DFT results

Q: What does r2SCAN+rVV10 give for rhombohedral graphite (carbon)?
A: The computed E_g is 0.0 eV.
When C (diamond, Fd-3m) is measured, the band gap is 5.45 eV (298 K).

Q: What does DD-r2SCANH with spin-orbit coupling give for tetragonal MgZnO2 in P-4m2, #115?
A: The computed E_g is 5.1 eV.
Experimentally, Mg0.5Zn0.5O (alloy) has a band gap of 4.5 eV (film).

Task: estimate the hybrid DFT (HSE06) result for orthorhombic BaZnOSe in Cmcm, #63.
Answer: computed E_g 3.0 eV

Task: estimate the hybrid DFT (HSE06) result for rhombohedral Ba6Sr3Pb3Cu6Sn6Sb2S32 in R3, #146.
Answer: computed E_g 2.1 eV

Q: What does an optimally tuned hybrid with spin-orbit coupling give for InPSe2S2 in C2?
A: The computed E_g is 3.3 eV.

Task: estimate the HSE06+D3 result for monoclinic SbOCl2 in Cm, #8.
Answer: computed E_g 2.1 eV

Task: estimate the DFT (r2SCAN) result for rhombohedral Sc3H2S2 in R-3m, #166.
Answer: computed E_g 0.0 eV

Q: What does hybrid DFT (HSE06) give for tetragonal MgAl2GeAs4 in I-4, #82?
A: The computed E_g is 1.3 eV.